Computed values

DFT (PBEsol) gives CoCuSbAs (11-20) (P3m1) (slab thickness = 3.8 Å) a work function of 4.47 eV.
HSE06@PBE predicts that the (100) surface of GeSiN2O (P21) (9.7 Å film) has a calculated smallest direct gap of 4.386 eV.
HSEsol predicts that ZrSnO4 (I41/amd) has a calculated band gap of 4.04 eV.
PET-OMat-S (machine-learned potential) predicts that a neutral W-site vacancy (VW) in WMoSi4 (C2/m) (36-atom supercell, elemental reference states) has a formation energy of 3.45 eV.
DFT (r2SCAN) gives Li3Al2GaO6 (C2/m) a volume of 8.3 Å³/atom.
SevenNet-0+D3(BJ) (machine-learned potential) gives HfZrO4 (P21) a formation energy of -3.55 eV/atom.
DFT (PBE) gives cubic Sr2MgWO6 a shear modulus (Hill average) of 81.91 GPa, a Young's modulus (Hill average) of 203.3 GPa, an elastic constant C11 of 233.7 GPa, an elastic constant C12 of 79.31 GPa and an elastic constant C44 of 85.20 GPa.
DFT (PBEsol) predicts that the (010) surface of Hf2Zr3N5 (Immm) (9.1 Å film) has a density of states within about 0.2 eV of the Fermi level of 0.399 states/eV per atom.